[TM] IrAsTe in Pmn21, (100) surface, 13.8 Å film: vacuum work function = 4.85 eV
[DFT-PBEsol] AuCo₂Hf₂ (100) in P4/mbm, No. 127, thickness t = 10.4 Å: vacuum work function = 3.89 eV
[DFT-r2SCAN] SrMgZn2Ge2 in P-3m1, (11-20) surface, 4.3 Å film: vacuum work function = 3.92 eV
[DFT-PBEsol] ordered Sr₀.₅Ca₀.₅Si₂ (100) in I-4m2, No. 119, thickness t = 8.6 Å: vacuum work function = 3.29 eV
[DFT (LDA)] CrW₃B₄ (010) in Imm2, No. 44, thickness t = 7.7 Å: vacuum work function = 4.71 eV
[r2SCAN+rVV10] PdCr₂Te₆ in P-31m, No. 162, freestanding sheet, layer count 1: vacuum work function = 5.30 eV
[DFT-HSE06] Sn₂In₃Ag₂ (100) in C2/m, No. 12, thickness t = 8.3 Å: vacuum work function = 4.01 eV
[HSE12] Y2IrNi in Amm2, (010) surface, 11.6 Å film: vacuum work function = 3.40 eV
[DFT-HSE06] AlAg₂Ba, slab model of the (11-20) surface, slab thickness of about 11 Å, indexed in the ordered cell, Ag atoms nearest the surface replaced with Cu: vacuum work function = 3.05 eV
[rev-vdW-DF2] Pd₃HfSc₂Ge₃ (010) in Amm2, No. 38, thickness t = 5.8 Å: vacuum work function = 3.71 eV
[DFT-HSE06] TiAuAl in I4mm, (110) surface, 4.1 Å film: vacuum work function = 4.46 eV
[DFT-PBEsol] Al₂NiIr₂Ru₃, slab model of the (110) surface, film thickness ~8 Å, plane indexed on the ordered lattice: vacuum work function = 5.09 eV
[DFT-PBEsol] layered perovskite RuSr₂O₄ (001), thickness t = 12.7 Å: vacuum work function = 2.51 eV
[TM] Al₂PdMn (110) in P4/mmm, No. 123, thickness t = 8.0 Å: vacuum work function = 4.79 eV
[DFT-HSE06] GeBiTe₃ in P2₁/m, No. 11, freestanding sheet, layer count 1: vacuum work function = 5.10 eV
[DFT-PBEsol] RuNb₃, slab model of the (010) surface, thickness ≈ 9 Å, indexed as {110} in the underlying cubic cell, Mo substituted for the outermost Nb: vacuum work function = 4.63 eV
[optB88-vdW] AlPdPtMg (110) in F-43m, No. 216, thickness t = 8.7 Å: vacuum work function = 4.29 eV
[DFT-HSE06] RhLaSi₂ (001) in Cmcm, No. 63, thickness t = 4.2 Å: vacuum work function = 3.88 eV
[DFT-r2SCAN] Au₆GeBi₂ (0001) in P-3m1, No. 164, thickness t = 11.6 Å: vacuum work function = 4.84 eV
[DFT-PBEsol] Ti₂CAs (11-20) in R-3m, No. 166, thickness t = 4.8 Å: vacuum work function = 4.43 eV
[optB88-vdW] Sc₂N (11-20) in P6₃mc, No. 186, thickness t = 9.6 Å: vacuum work function = 2.38 eV
[DFT-HSE06] GaCoRhNb (110) in F-43m, No. 216, thickness t = 10.7 Å (remark: doubtful): vacuum work function = 4.61 eV
[vdW-DF-C09] GaZnIr₂ (110) in P4/mmm, No. 123, thickness t = 12.7 Å: vacuum work function = 5.11 eV
[DFT-r2SCAN] Al₂Au₂Sr (100) in I4/mmm, No. 139, thickness t = 4.3 Å: vacuum work function = 3.58 eV